the aqueous cleavage of the Si-N bond of Si(NH2)3-N(SiH3)2 (a cluster model of silicon nitride) by HF with H3PO4, 3 further explicit waters, etchant at 1 mol/L, its parts already together, associative path by PBE0-D3(BJ)/SMD//B3LYP-D4 (remark: this method missed its lab check) => Gibbs free energy change at 25 °C from the separated reactants to transition state 4 (H-transfer step) -80.2 kJ/mol, Gibbs free energy of the fourth intermediate (adduct) relative to the separated reactants at 25 °C -83.9 kJ/mol, Gibbs free energy of the fifth transition state (Si–N bond cleavage) relative to the separated reactants at 25 °C -66.6 kJ/mol, relative Gibbs energy of the post-reaction complex (25 °C, separated reactants as zero) -123.2 kJ/mol
wurtzite GaN with Lu on 25% of the cation sites, stress-free, one quasi-random Ga36Lu12N48 cell by HSE06 on r2SCAN+rVV10 geometries (remark: this method missed its lab check) => theoretical VBM–CBM gap (counting any defect levels) 3.2 eV
the aqueous equilibrium [SnCl2(H2O)4]²⁺ + Cl⁻ ⇌ [SnCl3(H2O)3]⁺ + H2O by PBE0-D3(BJ)/SMD//B3LYP-D4 with no outer waters (remark: the same calculation in ωB97M-V/SMD missed its lab check; the method's mean absolute error on like measurements is 8.8 log units) => lg K for complex formation at 25 °C 18.6
amorphous 10:1:1 indium-gallium-zinc oxide, O atom (bonded to 4 In; 3.82 Å from the defect) at an O vacancy holding one H (charge +1; as H on metal; the missing O was bonded to 3 In; nearest metals In at 2.1 Å, In at 2.2 Å, In at 2.3 Å, In at 3.5 Å and In at 3.8 Å) by r2SCAN (remark: such values missed their lab check; a learned potential made the glass) => ¹⁷O NMR quadrupolar coupling parameter C_Q 1.58 MHz, quadrupolar asymmetry 0.64
silicon-I, substitutional Ag neighboring H at an interstitial site, -1 charge state, S = 1/2, symmetry close to Cs by DD-PBE0 on HSE06 geometries (remark: not fully relaxed) => summed spin population Σρ(Ag) 0.15 electrons, summed spin population Σρ(H) 0.02 electrons, summed spin population Σρ(Si) 0.83 electrons
amorphous-like RuO2 layer on Ru(0001) with 3.8 surface OH per nm² (modelling Ru's native oxide), reaction O-H* + Ru(tmm)(CO)3 → O-Ru(CO)3(tmm·H)* (Ru(tmm)(CO)3 = tricarbonyl(trimethylenemethane)ruthenium) at a full inhibitor layer of aniline (bound by aniline + OH* → C6H6N* + H2O; 3.8 per nm²), less one molecule per cell,, 1.57 nm² periodic slab, gas held at 10 Pa by transition-state theory on r2SCAN+rVV10 (remark: not checked against measurements; one patch of a glass that a learned potential made; with estimated vibrations) => log10 of the pre-exponential factor for the reaction from the adsorbed state in s⁻¹ at 250 °C 12.4, log10 of the rate constant from the adsorbed state in s⁻¹ at 250 °C -0.8
amorphous oxide of In and Zn in the atomic ratio 1:5, In atom (bonded to 5 O; 2.60 Å from the defect) at interstitial H (charge -1; as a hydroxyl; nearest metals Zn at 2.4 Å, Zn at 2.5 Å, In at 2.6 Å, Zn at 2.7 Å and In at 2.9 Å) by HSE06 on r2SCAN geometries (remark: such values missed their lab check, which had only other elements; a learned potential made the glass; it may ionize in a larger cell; metals trap two of the electrons, and in HSE06 such forms are almost never as stable as charge +1) => ¹¹⁵In NMR quadrupolar coupling parameter C_Q 191 MHz
IGZO (InGaZnO4) (#10), Se on the O site, ordered cations, at the O site with nearest neighbours 2 Ga + 2 Zn (d_avg = 2.03 Å), spin moment 0 μB in the +2 charge state and 1 μB in the +1 charge state by DD-r2SCAN (remark: one charge is never the lowest (negative U); one vibration describes it poorly; from an extrapolated curve; such barriers missed their lab check, and real ones can be far lower) => classical barrier to electron trapping by the defect in charge state +2, from configuration-coordinate curves 0.07 eV, Marcus barrier for electron capture in charge state +2 0.00 eV, Marcus barrier for valence-band hole capture by the +1 charge state 0.03 eV
elementary step CHNH* → CNH* + H* at the Al/Ir-terminated (110) surface of IrAl by optB88-vdW//rev-vdW-DF2 (remark: the same calculation in rev-vdW-DF2 missed its lab check) => ETS − EIS, with the adsorbed reactant as initial state 1.17 eV
amorphous oxide of In and Ga in the atomic ratio 2:1, In atom (bonded to 6 O; 2.80 Å from the defect) at interstitial H (charge +1; as a hydroxyl; nearest metals In at 2.5 Å, In at 2.6 Å, Ga at 2.6 Å, In at 2.6 Å and In at 2.7 Å) by LAK on r2SCAN geometries (remark: such values missed their lab check, which had only other elements; a learned potential made the glass) => ¹¹⁵In NMR quadrupolar coupling parameter C_Q 182 MHz
gas-phase reaction AlH2(hfac) → AlH2 + hfac, hfac: hexafluoroacetylacetonate by rev-vdW-DF2//PBE0-D3(BJ) (remark: not checked against measurements) => ΔrH(298 K) 555.6 kJ/mol
gas-phase electron-impact dissociative ionization MoF5Cl + e⁻ → Cl⁺ + MoF5 + 2e⁻ by CCSD(T)//ωB97X-D3(BJ) (remark: not checked against measurements; some of this molecule's thresholds have a large triples correction) => 0 K thermochemical threshold energy 14.93 eV